In4PO4Cl (space group C2/m); SevenNet-l3i5 (machine-learned potential) (remark: without LO-TO splitting); highest Γ-point phonon frequency: 546 cm⁻¹